Simulation summary

Within DFT (r2SCAN), an O atom (bonded to 3 In; 3.39 Å from the defect) at an O vacancy holding two H (charge 0; as two H on metals; the missing O was bonded to 4 In; nearest metals In at 1.9 Å, In at 2.1 Å, In at 2.4 Å, In at 2.6 Å and In at 3.4 Å) in amorphous In-Zn-O with In:Zn = 2:1 (remark: such values missed their lab check; a learned potential made the glass) is found to have a ¹⁷O NMR quadrupolar coupling parameter C_Q of 5.57 MHz and a quadrupolar asymmetry of 0.48. An O atom (bonded to 3 Ga; to 2 Ga and 1 Zn without the defect; 3.12 Å from the defect) at an O vacancy (charge +2; the missing O was bonded to 2 Ga and 1 Zn; nearest metals Ga at 2.3 Å, Ga at 2.5 Å, Ga at 2.6 Å, Zn at 3.1 Å and Ga at 3.4 Å) in amorphous Ga-Zn-O with Ga:Zn = 2:1 was studied in HSE06 on r2SCAN geometries (remark: such values missed their lab check; a learned potential made the glass), where its ¹⁷O NMR quadrupolar coupling parameter C_Q equals 4.04 MHz. Within HSE06 on r2SCAN geometries, an O atom (bonded to 3 In and 1 Zn; 3.87 Å from the defect) at an O vacancy (charge +2; the missing O was bonded to 3 In and 1 Zn; nearest metals Zn at 2.1 Å, In at 2.5 Å, In at 2.6 Å, In at 2.8 Å and Zn at 3.1 Å) in amorphous oxide with a metal composition of In:Ga:Zn = 5:1:3 (remark: such values missed their lab check; a learned potential made the glass; includes a lasting rearrangement of the glass) is found to have a ¹⁷O NMR quadrupolar coupling parameter C_Q of 1.26 MHz. Within HSE06 on r2SCAN geometries, an O atom (bonded to 3 Ga; to 2 Ga without the defect; 3.24 Å from the defect) at interstitial H (charge +1; as a hydroxyl; nearest metals Ga at 2.5 Å, Ga at 2.6 Å, Ga at 2.6 Å, Ga at 2.7 Å and Ga at 3.3 Å) in amorphous Ga-Zn-O with Ga:Zn = 5:1 (remark: such values missed their lab check; a learned potential made the glass; includes a lasting rearrangement of the glass) is found to have a ¹⁷O NMR quadrupolar coupling parameter C_Q of 5.85 MHz. An O atom (bonded to 2 In and 2 Ga; 3.20 Å from the defect) at an O vacancy holding two H (charge +2; as one H on metal and a hydroxyl; the missing O was bonded to 4 In; nearest metals In at 2.1 Å, In at 2.3 Å, In at 2.5 Å, In at 2.6 Å and Ga at 3.3 Å) in amorphous oxide with a metal composition of In:Ga:Zn = 4:1:1 was studied in LAK on r2SCAN geometries (remark: such values missed their lab check; a learned potential made the glass), where its ¹⁷O NMR quadrupolar coupling parameter C_Q equals 4.28 MHz. An O atom (bonded to 3 Ga; 3.68 Å from the defect) at an O vacancy with two H 4.2 and 7.2 Å away (charge +2; as one H on metal and a hydroxyl; the missing O was bonded to 3 Ga; the metals nearest to the vacant site are Ga at 1.9 Å, Ga at 2.2 Å, Ga at 2.3 Å, Ga at 3.0 Å and Ga at 3.0 Å) in amorphous In-Ga-O with In:Ga = 1:5 was studied in DFT (r2SCAN) (remark: such values missed their lab check; a learned potential made the glass), where its ¹⁷O NMR quadrupolar coupling parameter C_Q equals 4.07 MHz and its quadrupolar asymmetry equals 0.71. Within r2SCAN with semicore states, an O atom (bonded to 1 In and 2 Ga at 1.85 to 2.05 Å) in amorphous In-Ga oxide (In:Ga = 1:2) (defect-free, quenched sample 4) (remark: such values missed their lab check; a learned potential made the glass) is found to have a ¹⁷O NMR quadrupolar coupling parameter C_Q of 5.21 MHz. An O atom (bonded to 1 In and 2 Ga; 3.13 Å from the defect) at an O vacancy holding one H (charge +1; as H on metal; the missing O was bonded to 2 In and 1 Ga; nearest metals Ga at 1.9 Å, In at 2.1 Å, In at 2.4 Å, Ga at 3.0 Å and In at 3.1 Å) in amorphous In-Ga-O with In:Ga = 2:1 was studied in DFT (r2SCAN) (remark: such values missed their lab check; a learned potential made the glass), where its ¹⁷O NMR quadrupolar coupling parameter C_Q equals 5.36 MHz and its quadrupolar asymmetry equals 0.59. Within LAK on r2SCAN geometries, an O atom (neighbours Ga at 1.83 Å (which has 5 O), Ga at 1.92 Å (5 O), Ga at 1.93 Å (5 O); 2.35 Å from the defect) at interstitial H (charge -1; as H on metal; nearest metals Ga at 1.6 Å, Ga at 2.0 Å, Ga at 2.7 Å, Ga at 2.9 Å and Ga at 2.9 Å) in Ga₂O₃ in the amorphous phase (remark: such values missed their lab check; a learned potential made the glass; usually not the lowest form at this charge) is found to have a ¹⁷O NMR quadrupolar coupling parameter C_Q of 5.08 MHz and a quadrupolar asymmetry of 0.14. Within LAK on r2SCAN geometries, an O atom (bonded to 1 In and 2 Ga; 3.41 Å from the defect) at an O vacancy (charge 0; the missing O was bonded to 3 Ga; nearest metals Ga at 1.4 Å, Ga at 1.9 Å, Ga at 2.3 Å, In at 3.4 Å and Ga at 3.7 Å) in amorphous In-Ga-O with In:Ga = 1:1 (remark: such values missed their lab check; a learned potential made the glass) is found to have a ¹⁷O NMR quadrupolar coupling parameter C_Q of 5.54 MHz. Within DFT (r2SCAN), an O atom (bonded to 1 Ga and 2 Zn; 3.64 Å from the defect) at interstitial H (charge +1; as a hydroxyl; nearest metals Zn at 2.3 Å, Zn at 2.4 Å, Zn at 2.4 Å, Ga at 2.6 Å and Zn at 3.1 Å) in amorphous Ga-Zn oxide (Ga:Zn = 1:5) (remark: such values missed their lab check; a learned potential made the glass; includes a lasting rearrangement of the glass) is found to have a ¹⁷O NMR quadrupolar coupling parameter C_Q of 4.68 MHz and a quadrupolar asymmetry of 0.53. An O atom (bonded to 1 In and 2 Ga; 2.93 Å from the defect) at interstitial H (charge -1; as H on metal; nearest metals Ga at 1.5 Å, Ga at 2.4 Å, Ga at 2.8 Å, Ga at 3.1 Å and Ga at 3.3 Å) in amorphous oxide with a metal composition of In:Ga:Zn = 2:3:1 was studied in DFT (r2SCAN) (remark: such values missed their lab check; a learned potential made the glass; usually not the lowest form at this charge; includes a lasting rearrangement of the glass), where its ¹⁷O NMR quadrupolar coupling parameter C_Q equals 4.20 MHz and its quadrupolar asymmetry equals 0.67. An O atom (of a hydroxyl; neighbours Zn at 2.04 Å (which has 4 O), Zn at 2.11 Å (5 O), Zn at 2.14 Å (4 O); H at 0.974 Å; 0.97 Å from the defect) at interstitial H (charge -1; as a hydroxyl; nearest metals Zn at 2.4 Å, Zn at 2.5 Å, Zn at 2.6 Å, Zn at 2.8 Å and In at 3.3 Å) in amorphous In-Zn-O with In:Zn = 1:1 was studied in HSE06 on r2SCAN geometries (remark: such values missed their lab check; a learned potential made the glass; it may ionize in a larger cell; metals trap two of the electrons, and in HSE06 such forms are almost never as stable as charge +1), where its ¹⁷O NMR quadrupolar coupling parameter C_Q equals -6.17 MHz and its quadrupolar asymmetry equals 0.44. Within LAK on r2SCAN geometries, an O atom (bonded to 1 In and 3 Zn; 2.56 Å from the defect) at an O vacancy holding one H (charge -1; as H on metal; the missing O was bonded to 1 In and 3 Zn; nearest metals Zn at 1.5 Å, Zn at 1.9 Å, In at 2.2 Å, Zn at 2.7 Å and Zn at 2.9 Å) in amorphous In-Zn-O with In:Zn = 1:3 (remark: such values missed their lab check; a learned potential made the glass; it may ionize in a larger cell; metals trap two of the electrons, and in HSE06 such forms are almost never as stable as charge +1) is found to have a ¹⁷O NMR quadrupolar coupling parameter C_Q of 1.85 MHz. Within HSE06 on r2SCAN geometries, an O atom (bonded to 2 Ga and 1 Zn; 3.98 Å from the defect) at an O vacancy holding one H (charge -1; as H on metal; the missing O was bonded to 1 Ga and 3 Zn; nearest metals Zn at 1.7 Å, Ga at 1.7 Å, Zn at 1.8 Å, Zn at 2.1 Å and Zn at 3.7 Å) in amorphous Ga-Zn-O with Ga:Zn = 1:1 (remark: such values missed their lab check; a learned potential made the glass; it may ionize in a larger cell; metals trap two of the electrons) is found to have a ¹⁷O NMR quadrupolar coupling parameter C_Q of 5.51 MHz. An O atom (bonded to 4 In; 3.31 Å from the defect) at an O vacancy holding one H (charge +1; as H on metal; the missing O was bonded to 2 Ga and 1 Zn; nearest metals Ga at 1.8 Å, Zn at 1.9 Å, Ga at 2.8 Å, Ga at 3.2 Å and In at 3.5 Å) in amorphous oxide with a metal composition of In:Ga:Zn = 10:1:1 was studied in HSE06 on r2SCAN geometries (remark: such values missed their lab check; a learned potential made the glass), where its ¹⁷O NMR quadrupolar coupling parameter C_Q equals 2.07 MHz. An O atom (bonded to 1 Ga and 3 Zn; 2.75 Å from the defect) at an O vacancy holding two H (charge +2; as one H on metal and a hydroxyl; the missing O was bonded to 2 In and 1 Ga; nearest metals Ga at 1.8 Å, In at 2.3 Å, In at 2.4 Å, Zn at 3.4 Å and Zn at 3.7 Å) in amorphous oxide with a metal composition of In:Ga:Zn = 5:1:6 was studied in LAK on r2SCAN geometries (remark: such values missed their lab check; a learned potential made the glass), where its ¹⁷O NMR quadrupolar coupling parameter C_Q equals 1.81 MHz. An O atom (bonded to 1 Ga and 2 Zn; 3.47 Å from the defect) at an O vacancy with one H 4.0 Å away (charge -1; as H on metal; the missing O was bonded to 2 Ga and 2 Zn; the metals nearest to the vacant site are Ga at 1.3 Å, Zn at 1.8 Å, Zn at 2.0 Å, Zn at 3.1 Å and Ga at 3.6 Å) in amorphous oxide with a metal composition of In:Ga:Zn = 1:3:6 was studied in HSE06 on r2SCAN geometries (remark: such values missed their lab check; a learned potential made the glass; metals trap two of the electrons, and in HSE06 such forms are almost never as stable as charge +1; includes a lasting rearrangement of the glass; the sign means little, as η is near 1), where its ¹⁷O NMR quadrupolar coupling parameter C_Q equals 4.03 MHz. An O atom (of a hydroxyl; neighbours In at 2.17 Å (which has 5 O), In at 2.25 Å (6 O), In at 2.28 Å (6 O); H at 0.995 Å; 0.99 Å from the defect) at interstitial H (charge -1; as a hydroxyl; nearest metals In at 2.6 Å, In at 2.6 Å, In at 2.7 Å, Zn at 2.9 Å and In at 2.9 Å) in amorphous In-Zn-O with In:Zn = 5:1 was studied in HSE06 on r2SCAN geometries (remark: such values missed their lab check; a learned potential made the glass; it may ionize in a larger cell; metals trap two of the electrons, and in HSE06 such forms are almost never as stable as charge +1; includes a lasting rearrangement of the glass), where its ¹⁷O NMR quadrupolar coupling parameter C_Q equals -4.87 MHz and its quadrupolar asymmetry equals 0.74. An O atom (bonded to 1 Ga and 3 Zn at 1.89 to 2.22 Å) in amorphous oxide with a metal composition of In:Ga:Zn = 2:1:2 (defect-free, quenched sample 6) was studied in r2SCAN with semicore states (remark: such values missed their lab check; a learned potential made the glass), where its ¹⁷O NMR quadrupolar coupling parameter C_Q equals -2.02 MHz. Within DFT (r2SCAN), an O atom (bonded to 1 In, 1 Ga and 1 Zn; to 1 In, 1 Ga and 2 Zn without the defect; 3.36 Å from the defect) at an O vacancy (charge +2; the missing O was bonded to 2 In and 1 Zn; nearest metals Zn at 2.3 Å, In at 2.3 Å, In at 2.8 Å, In at 3.1 Å and In at 3.2 Å) in amorphous oxide with a metal composition of In:Ga:Zn = 2:1:3 (remark: such values missed their lab check; a learned potential made the glass) is found to have a ¹⁷O NMR quadrupolar coupling parameter C_Q of 4.76 MHz and a quadrupolar asymmetry of 0.57. An O atom (bonded to 1 In and 2 Ga at 1.86 to 2.27 Å) in amorphous oxide with a metal composition of In:Ga:Zn = 3:2:1 (defect-free, quenched sample 8) was studied in LAK on r2SCAN geometries (remark: such values missed their lab check; a learned potential made the glass), where its ¹⁷O NMR quadrupolar coupling parameter C_Q equals 4.97 MHz. An O atom (bonded to 1 Ga and 2 Zn at 1.83 to 2.00 Å) in amorphous Ga-Zn-O with Ga:Zn = 1:2 (defect-free, quenched sample 7) was studied in LAK on r2SCAN geometries (remark: such values missed their lab check; a learned potential made the glass), where its ¹⁷O NMR quadrupolar coupling parameter C_Q equals 3.00 MHz. An O atom (bonded to 2 Ga and 1 Zn at 1.85 to 1.99 Å) in amorphous In-Ga-Zn oxide (In:Ga:Zn = 1:4:1) (defect-free, quenched sample 3) was studied in r2SCAN with semicore states (remark: such values missed their lab check; a learned potential made the glass), where its ¹⁷O NMR quadrupolar coupling parameter C_Q equals 5.66 MHz.